Calculations on the (10$\bar{1}$0) hexagonal Ba$_2$SrAu$_6$ surface (space group P6/mmm, No. 191) (slab thickness = 21.4 Å) with r²SCAN yield a density of states within about 0.2 eV of the Fermi energy of 0.282 states/eV per atom.

Calculations on the (100) surface of LaAg2Sn2 (space group I4/mmm) (6.8 Å film) with LDA (remark: doubtful) yield a density of states within about 0.2 eV of the Fermi energy of 0.565 states/eV per atom.

With LDA, we obtain for the (100) tetragonal CaPtPdGa$_2$ surface (space group P4/nmm, No. 129) (slab thickness = 8.2 Å) a density of states within about 0.2 eV of the Fermi energy of 0.457 states/eV per atom.

With LDA, we obtain for NaZrS2 (space group R-3m) a density of states within about 0.2 eV of the Fermi energy of 0.422 states/eV per atom and a ⟨v$_F$⟩ of 4.860 10⁵ m/s.

Calculations on the (110) tetragonal Ta$_2$Nb$_5$ surface (space group I4/mmm, No. 139) (slab thickness = 11.6 Å) with HSE06 yield a density of states within about 0.2 eV of the Fermi energy of 1.093 states/eV per atom.

Calculations on the (010) orthorhombic WAs$_2$ surface (space group Cmc2$_1$, No. 36) (slab thickness = 5.9 Å) with MS-B86bl yield a density of states within about 0.2 eV of the Fermi energy of 0.768 states/eV per atom.

With HSE12s, we obtain for the (001) orthorhombic NiCuAl surface (space group Cmcm, No. 63) (slab thickness = 5.7 Å) (remark: doubtful) a density of states within about 0.2 eV of the Fermi energy of 0.293 states/eV per atom.

Calculations on CaMnIrGe2 (space group I-4m2) with HSE06 yield a density of states within about 0.2 eV of the Fermi energy of 0.346 states/eV per atom, a spin polarization P close to the Fermi level of 15.94 % and a largest single-site spin moment (m$_{max}$) of 3.910 μB.

With HSE03+SOC, we obtain for the (110) monoclinic Rb$_2$TaF$_2$Br$_4$ surface (space group C2/m, No. 12) (slab thickness = 17.8 Å) a density of states within about 0.2 eV of the Fermi energy of 0.512 states/eV per atom.

Calculations on the (110) surface of Sc5Co4Pd (space group P4/mmm) (8.7 Å film) with HSE06 yield a density of states within about 0.2 eV of the Fermi energy of 0.587 states/eV per atom.

Calculations on tetragonal ZrPd$_3$ (space group I4/mmm, No. 139) with LDA yield a density of states within about 0.2 eV of the Fermi energy of 0.390 states/eV per atom and a ⟨v$_F$⟩ of 4.781 10⁵ m/s.

Calculations on the (010) orthorhombic Zr$_3$Pt$_3$ZnAl$_2$ surface (space group Amm2, No. 38) (slab thickness = 6.1 Å) with HSE06 (remark: doubtful) yield a density of states within about 0.2 eV of the Fermi energy of 0.704 states/eV per atom.

With r2SCAN+rVV10, we obtain for MgTaNi2 (space group P4/mmm) a density of states within about 0.2 eV of the Fermi energy of 0.511 states/eV per atom and a ⟨v$_F$⟩ of 4.255 10⁵ m/s.

Calculations on tetragonal Nb$_5$Ir$_4$Rh (space group P4/mmm, No. 123) with r²SCAN yield a density of states within about 0.2 eV of the Fermi energy of 0.787 states/eV per atom.

With PBEsol+SOC, we obtain for FeRhPdZn (space group F-43m) a density of states within about 0.2 eV of the Fermi energy of 0.776 states/eV per atom, a largest single-site spin moment (m$_{max}$) of 3.162 μB and a magnitude of the largest atomic orbital magnetic moment of 0.077 μB.

Calculations on the (10$\bar{1}$0) trigonal NiAl$_5$ surface (space group P$\bar{3}$m1, No. 164) (slab thickness = 4.9 Å) with r²SCAN (remark: doubtful) yield a density of states within about 0.2 eV of the Fermi energy of 0.439 states/eV per atom.